Computed values

According to WC, LiBr (P63mc) (on the lattice of LiCl) has a theoretical band gap of 5.31 eV. Experiment gives unstrained LiBr (rock salt, Fm-3m) a band gap of 7.6 eV (mostly low-temperature values).
According to PBEsol, AlGa$_2$N$_3$ (C2/c) has a hole mass (harmonic mean over directions) of 0.634 m_e.
At the BLYP level, HfNiSi$_2$ (Pmma) (at p = 3 GPa) shows a density of states within about 0.2 eV of the Fermi level of 0.445 states/eV per atom.
At the AM05 level, delafossite CuAlO2 (R-3m) shows a formation energy of -2.01 eV/atom.
At the PBE level, La4N2Te3 (Pnnm) shows an electron effective mass of 0.67 m_e.
According to LDA, tungsten disulphide (P6$_3$/mmc) (at the lattice parameters of WSe$_2$) has a shear modulus (Hill average) of 22.17 GPa, a Young's modulus (Hill average) of 50.74 GPa, an elastic constant C11 of 180.3 GPa, an elastic constant C12 of 39.89 GPa and an elastic constant C13 of -5.71 GPa. In the lab, WS2 (P63/mmc) shows a Young's modulus of 302.4 GPa (monolayer).
At the mBJ level, rubidium nickel trifluoride (Pm$\bar{3}$m) shows a magnetic moment of 0.00 μB/atom. In the lab, RbNiF3 (6H hexagonal perovskite, P63/mmc) shows a saturation moment per atom of 0.152 μB (4.2 K).
According to HSE06@PBE, Mo$_4$SSe$_7$ (P3m1) has a theoretical smallest direct gap of 1.589 eV.
At the PBEsol level, S$_3$SeTeZn$_5$ (Imm2) shows a volume of 21.5 Å³/atom.
At the r2SCAN+D4 level, In2NAs (P3m1) (on the lattice of In2NP) shows a density of states within about 0.2 eV of the Fermi level of 0.140 states/eV per atom.
According to PBE+D3(BJ), 2H-tungsten(IV) selenide (biaxially strained by -1.5% in the (0001) plane) has a static dielectric constant of 13.3. Experiment gives unstrained WSe2 (P63/mmc) a static permittivity of 16 (in the basal plane).
At the r2SCAN level, N$_2$NbTa (C2/m) (at p = 6 GPa) shows a longest distance from Ta to its first shell of neighbours of 2.236 Å and a change in volume of -1.814 %.
According to PBE, Mo$_3$N$_4$W (P2/m) (+3% uniaxial deformation along [010]) has a lattice constant a of 4.910 Å, a lattice constant b of 2.943 Å, a lattice constant c of 5.677 Å, a density of 10.68 g/cm³, a mean distance to the nearest neighbour of 2.180 Å and a shortest distance from W to its first shell of neighbours of 2.173 Å.
At the PBE level, Mn3Fe3GaBi (P-6m2) (-1% uniaxial strain along [0001]) shows a magnetic moment of 1.43 μB/atom.
According to PBE, Li$_2$O$_6$PbTe (R3) (remark: without LO-TO splitting) has a highest zone-center phonon of 664 cm-1.
At the PBE level, Ge$_3$Se$_3$SnTe (Pm) shows a hole mass (harmonic mean over directions) of 0.242 m_e.
At the GLLB-SC level, Mg$_3$S$_4$Se$_2$Zn$_3$ (Cm) shows a theoretical band gap of 2.75 eV.
At the PBE level, rock-salt ZrN (Fm-3m) (+1.5% biaxial strain in the (001) plane) shows a lowest optical phonon at the zone centre (negative if imaginary) of 437.5 cm⁻¹.
At the LDA level, K2SnCl6 (Fm-3m) shows a lattice constant a of 9.623 Å, a density of 3.053 g/cm³, a mean distance to the nearest neighbour of 2.634 Å, a shortest distance from Cl to its first shell of neighbours of 2.415 Å and a longest distance from Cl to its first shell of neighbours of 2.415 Å. Experiment gives it a = 9.99 Å (K2PtCl6 type (J1_1)) and a density of 2.71 g/cm³ (cubic).
According to PBE, t-hafnium dioxide (+1% uniaxial deformation along [001]) has a theoretical band gap of 4.69 eV. Experiment gives unstrained HfO2 (amorphous) a band gap of 5.7 eV (electron energy loss spectroscopy).
At the PBE level, As$_2$Cd$_4$S (P3m1) (biaxially strained by -2% in the (0001) plane) shows a density of states within about 0.2 eV of the Fermi level of 0.091 states/eV per atom, an energy relative to the unstrained cell of 6.913 meV/atom and a mean in-plane stress, positive in tension of -1.904 GPa.
At the vdW-DF-cx level, WMoN2Br2 (P-6m2) (on the lattice of WMoN2Cl2) shows a theoretical band gap of 0.00 eV.
At the PBEsol level, NiPtRu$_2$ (P3m1) (biaxially strained by -0.5% in the (0001) plane) (remark: doubtful: the average over energy may be far from the value at the Fermi level itself, and can even change the other way) shows a density of states within about 0.2 eV of the Fermi level of 1.306 states/eV per atom.
According to WC, a nanosheet of BiSbSeTe$_2$ (in-plane ε$_{xx}$ = ε$_{yy}$ = +4%) has a theoretical smallest direct gap of 0.879 eV.